Simulation summary

At the r²SCAN level, a (101)-oriented Rb₂Co₃S₄ surface (space group Ibam) (S termination above S) shows an outer atoms move out from slab middle (S) of 0.02 Å.

At the r2SCAN with HSE06 band edges level, Al-site Si (SiAl) in chalcopyrite GaAlN₂ (growth conditions giving the lowest defect formation energy) shows a formation energy with Fermi level at valence band top (charge +1) of -2.65 eV and a formation energy with Fermi level at valence band top (charge 0) of 1.53 eV.

At the r²SCAN level, Al₂W₃O₁₂ (space group Pbcn) shows a formation energy of -2.59 eV per atom.

According to PBE0, N on O's site next to Si on Ge's site in rutile GeO2 (space group P42/mnm) (remark: N_O–Si_Ge(+4) has rearranged away from the named sites) has a transition level above valence band (+4/0) of 1.19 eV.

According to r2SCAN+rVV10, SnAs (space group C2/m) has a layer electron affinity of 3.87 eV, a layer thickness between outermost nuclei of 5.72 Å, a layer spacing in the crystal of 6.82 Å and a shortest contact between layers of 3.38 Å.

According to r²SCAN, the (42-1) surface of Ag3BiSe4 (space group C2/m) (ending in Se over Ag3BiSe2) has a surface energy of 0.35 J/m².

At the r2SCAN with HSE06 band edges level, Ni on Si's site in 15R-SiC (space group R3m) (site 3a at 0 0 0, in the growth that favours it most) shows a formation energy with Fermi level in mid gap of 4.20 eV.

According to r²SCAN, a pair made of O-site F and a missing Zr atom (FO–VZr) in HfZrO₄ (space group Pc) (long-range-ordered alloy) (remark: F_O–v_Zr can rearrange into a lower defect) has a transition level above valence band (-1/-3) of 0.84 eV.

According to r2SCAN with HSE06 band edges, a missing O atom (VO) in Ag₃BO₃ (space group R3̄c) (remark: further charges may be stable) has an emission width at 300 K (electron capture at charge +2) of 0.36 eV.

According to r²SCAN, a configurationally random alloy of Tb₀.₅Mg₀.₅S (space group Fm3̄m) has a mixing energy of 83.8 meV/atom, an interaction parameter of 0.671 eV per shared site, a density of 5.21 g/cm³ and a volume above Vegard's law of 1.8 %.

At the r²SCAN level, a (110)-oriented LaAlO₃ surface (space group Imma) (half a plane of LaO₃ termination above Al) shows an outer atoms move out from slab middle (La) of 0.07 Å.

According to r²SCAN, the (010) surface of La2Rh3Sn5 (space group Ibam) (ending in Sn over LaRh) has an outer atoms move out from slab middle (Sn) of -0.33 Å.

According to r2SCAN+rVV10 with HSE06 band edges, a missing Te atom (VTe) in AgCuAl₂Te₄ (space group I4̄) has an emission width at 300 K (hole capture at charge -1) of 0.25 eV.

According to HSE06, O on F's site next to Y on Ca's site in CaF2 (space group Fm-3m) has a binding energy (positive if they attract) (O_F(0) + Y_Ca(+1) → O_F–Y_Ca(+1)) of 0.08 eV and a binding energy (positive if they attract) (O_F(-1) + Y_Ca(+1) → O_F–Y_Ca(0)) of 1.12 eV.

At the r2SCAN+rVV10 with HSE06 band edges level, a H interstitial defect (Hᵢ) in CaAgSbTe₃ (space group P2₁/m) shows a transition level above valence band (+1/-1) of 0.70 eV and a transition level below conduction band (+1/-1) of 0.52 eV.

According to HSE06, a missing In atom (VIn) in InAl₃P₄ (space group P4̄3m) has a zero phonon line (hole capture at charge -2) of 1.32 eV, a relaxation energy (hole capture at charge -2) of 0.28 eV, a mean phonon energy (hole capture at charge -2) of 32 meV, a lower bound on the Huang Rhys factor (hole capture at charge -2) of 8.7, a classical barrier to nonradiative capture (hole capture at charge -2) of 0.99 eV and an emission peak if radiative (hole capture at charge -2) of 1.05 eV.

At the r²SCAN level, a neutral missing vanadium atom (Va(V)) in VAl₁₀ (space group Fd3̄m) (V-rich limit) shows a formation energy of 2.78 eV.

According to r²SCAN, the (10-10) surface of Sc3As2Te (space group P63/mmc) (ending in 0.5 Te (out of ScTe) over Sc (out of ScAs), As (out of ScAs), ScTe0.5 (out of ScTe) and ScAs) has a work function of 3.79 eV.

According to r2SCAN with HSE06 band edges, interstitial O (Oᵢ) in Y₃IrO₆ (space group R3̄) (growth conditions giving the lowest defect formation energy) (remark: further charges may be stable) has a formation energy with Fermi level at valence band top (charge 0) of 1.21 eV, a formation energy with Fermi level at valence band top (charge -1) of 2.31 eV and a formation energy with Fermi level at valence band top (charge -2) of 3.60 eV.

According to r²SCAN, a (0001)-oriented La₂Pd₄InGa surface (space group P3̄m1) (half a plane of Pd termination above In and, on the other side, half a plane of Pd termination above La, Pd and Ga) has a mean surface energy of 1.13 J/m² and a mean tensile surface stress averaged over directions of 1.2 N/m.

At the r²SCAN level, a pair made of As-site Te and a missing Al atom (TeAs–VAl) in AlAs shows a lowest energy found relative to the nearest pair (charge -2, 4.71 Å apart) of 0.82 eV.

According to r2SCAN with HSE06 band edges, F on Se's site in CuAlSeS (space group I212121) (in the growth that favours it most) has a formation energy with Fermi level at valence band top (charge +1) of 0.79 eV, a formation energy with Fermi level at valence band top (charge 0) of 2.83 eV and a formation energy with Fermi level at valence band top (charge -1) of 4.33 eV.

At the HSE06 level, Ca hopping between interstitial positions in Si (charge state +2) shows a migration barrier (in all three dimensions) of 1.64 eV.

According to r2SCAN+rVV10 with HSE06 band edges, a missing Bi atom (VBi) in AcBi₃S₆ (space group P2₁/m) (site 2e, (x, y, z) = (0.06, 0.25, 0.16), μ limit with the lowest defect E_form) (remark: further charges may be stable) has a formation energy with Fermi level at valence band top (charge +3) of 0.54 eV, a formation energy with Fermi level at valence band top (charge +1) of 1.09 eV, a formation energy with Fermi level at valence band top (charge 0) of 2.58 eV, a formation energy with Fermi level at valence band top (charge -1) of 3.22 eV and a formation energy with Fermi level at valence band top (charge -3) of 4.82 eV.